Calculated properties

The reaction Zn(hfac)* + F* + Hhfac(g) → Zn(hfac)2* + HF(g) at a top Zn atom (originally bonded to 5 F) on ZnF2(101) slab (in-plane supercell area: 1.32 nm2) was studied in RPBE//r²SCAN+rVV10 (remark: not checked against measurements; a state may be metastable), where its reaction energy of the ligand's uptake equals 1.25 eV. The (P(Ge)–Al(Ge)) defect complex in Ge-I (at the measured lattice, charge 0, C3v symmetry, atom: the defect's P, with 3 Ge and 1 Al as neighbours) was studied in DFT (r2SCAN), where its single-atom (Einstein) wavenumber (stiffest axis, with all other atoms held) equals 319 cm-1, its single-atom (Einstein) wavenumber (middle axis, with all other atoms held) equals 307 cm-1 and its single-atom (Einstein) wavenumber (softest axis, with all other atoms held) equals 307 cm-1. an osmium adatom on hafnium (0001) was studied in r²SCAN+rVV10 (remark: this method missed its lab check on metal adatoms; the program warned about an electronic state; the slab's magnetism may be an artefact), where its adsorption energy from the free atom (negative if bound) equals -7.814 eV. Within PBEsol (partly with r²SCAN force constants) + T-matrix and Boltzmann transport, Gd(Zn) in rhombohedral GaInZnO4 (R3m, #160) (modeled as ordered, 1 x 10^20 defects per cm^3 of charge +1, ignoring phonon scattering by free carriers, mean over all directions) (remark: the same calculation in r2SCAN missed its lab check on dopants that give free carriers; the defect's scattering is probably a little low; the real, disordered material conducts heat much less well) is found to have a lattice thermal conductivity at 200 K of 23.7 W/(m K), a lattice thermal conductivity at 400 K of 11.7 W/(m K) and a lattice thermal conductivity at 600 K of 8.02 W/(m K). An O atom (bonded to 2 In and 2 Ga at 1.91 to 2.48 Å) in amorphous indium-gallium oxide (1:2 In:Ga) (undefected host, quenched structure no. 4) was studied in DFT (r2SCAN) (remark: such values missed their lab check; a learned potential made the glass), where its quadrupole coupling C_Q of ¹⁷O equals 3.33 MHz and its field-gradient asymmetry η equals 0.52. Within r²SCAN with HSE06 band edges, Re(Si) in orthorhombic Si2CN4 (Aea2, #41) (remark: spin-orbit coupling matters here, and is left out; less sure for a partly filled d or f shell; an unsure finite-size correction; the carriers may be the host's own; a charge may not be stable; the host's gap may be too narrow) is found to have a transition level above valence band (-2/-3) of 4.50 eV and a transition level below conduction band (-2/-3) of 1.27 eV. The recoil ejection of SiI from the surface of hydrogen-terminated silicon (100)-(2×1) with singly capped dimer atoms and 5.1 × 10¹⁴ cm⁻² of iodine in place of hydrogen (COM kick to SiI along the outward normal, 3 Si-Si bonds to slab, group's Si at depth 2.35 Å from topmost atom, A_cell = 1.18 nm², T = 0 K) was studied in DFT (r2SCAN) (remark: on a coarse k-mesh that may miss the band edges), where its calculated band gap of the slab (before the kick) equals 1.59 eV. layered hexagonal (held flat) Zn0.67Mg0.33O with Ga on 4.17% of the cation sites and compensating vacancies on 2.08% of the cation sites (stress-free, one quasi-random Zn29Mg16Ga2O48 cell) was studied in r²SCAN+rVV10, where its effective coordination number of Zn equals 4.6, its mean bond length of Zn equals 2.035 Å, its effective coordination number of Mg equals 4.7, its mean bond length of Mg equals 2.023 Å, its effective coordination number of Ga equals 4.4 and its mean bond length of Ga equals 1.920 Å. Within r²SCAN + harmonic transition-state theory on rescaled RPBE geometries and vibrations, migration of the chlorine interstitial in cubic Fe (Im-3m, #229) (spin-polarized, FM order) (remark: not checked against measurements; the small cell strains the interstitial, raising its energy; the small cell strains the saddle, raising its energy; this functional tends to overestimate metals' moments; most of the impurity would be trapped at vacancies, so a measured diffusivity would be lower) is found to have a log10 of the diffusivity in m²/s (100 °C) of -12.8, a log10 of the diffusivity in m²/s (400 °C) of -10.3, a log10 of the diffusivity in m²/s (800 °C) of -9.1, an activation energy of diffusion (Arrhenius slope at 400 °C) of 0.43 eV and a log10 of the diffusion prefactor D0 in m²/s (400 °C) of -7.1. In solute at the Σ13 (31-40)/[0001] symmetrical tilt grain boundary of hcp Ru (Ru substitutional site, 0.7 Å off the boundary plane, 1 solute/0.83 nm²) was studied in DFT (r2SCAN) (remark: this method missed its lab check), where its segregation energy from a substitutional site in bulk Ru (negative if bound) equals -0.63 eV. Within r²SCAN-D4//ωB97X-D3(BJ), the gas-phase protolysis SiH(N(CH3)2)3 + CH3SH → Si(N(CH3)2)3(SCH3) + H2 is found to have a reaction enthalpy at 298 K of -61.1 kJ/mol. cyclo[CH2CH2CH2CH2CH2]* → cyclo[CH2CH2CH2CH2CH]* + H* on the Sc/Si-terminated ScSi(010) surface (axes c < a < b) was studied in RPBE//rev-vdW-DF2, where its energy of the transition state relative to the gas-phase reactant equals 1.43 eV.